First-principles data

| Crystal | Space group | System | Functional | Remark | Result |
|---|---|---|---|---|---|
| Zn3Mg2SSe4 | R3m, No. 160 | -0.8% biaxial strain in the (10-10) plane | r2SCAN | without LO-TO splitting | top optical phonon 342 cm⁻¹ |
| CdMgB4C4 | P2/m, No. 10 | - | PBEsol | doubtful | hole mass (harmonic mean over directions) 0.941 m_e |
| Sr3BaGe2Se8 | Pm, No. 6 | - | r2SCANh | - | calculated band gap 2.34 eV |
| Ge5Si3 | R3m, No. 160 | - | PET-OMAD-S (machine-learned potential) | - | lowest optical phonon at the zone centre (negative if imaginary) 53.89 cm⁻¹ |
| KO2Cl | Cmcm, No. 63 | - | PBEsol | - | mean electronic relative permittivity 2.638; long-wavelength refractive index (mean over directions) 1.624 |
| CuPd2V | P4/mmm, No. 123 | - | HSE06 | - | energy of formation -0.23 eV per atom |
| B5N3PAs | Imm2, No. 44 | +2.25% shear strain between [001] and [100] | r2SCAN+SOC | - | energy relative to the unstrained cell 3.262 meV/atom; shear stress 5.579 GPa |
| ZnMnP2O7 | C2, No. 5 | - | PBEsol | without LO-TO splitting | top optical phonon 1078 cm⁻¹ |